DFT results

Q: What does r2SCAN give for the Sc$_{5}$BiTe$_{4}$(010) surface [Immm] (8.8 Å film)?
A: The work function is 3.25 eV.

Task: estimate the PBEsol result for a (110) thin film of HfTiMoNi (about 9 Å thick, with Fe for the outermost Ni).
Answer: work function 4.51 eV

Task: estimate the WC result for the Sc$_{2}$Pt$_{5}$Zn(100) surface [Pbam] (13.9 Å film).
Answer: work function 3.83 eV

Q: What does HSE06 give for the NbWB(001) surface [Cmcm] (4.7 Å film)?
A: The work function is 3.83 eV.

Q: What does r2SCAN give for the (010) surface of PtPd5GeSi2 [Amm2] (22.3 Å film)?
A: The work function is 4.65 eV.

Q: What does r2SCAN give for the Ba$_{2}$PtAuAl$_{4}$(010) surface [Amm2] (10.7 Å film)?
A: The work function is 3.76 eV.

Q: What does PBEsol give for the Co$_{2}$N(100) surface [Pnnm] (10.6 Å film)?
A: The work function is 4.54 eV.

Q: What does r2SCAN give for the Ti$_{2}$VSi$_{2}$Ge(010) surface [Cmmm] (12.8 Å film)?
A: The work function is 3.82 eV.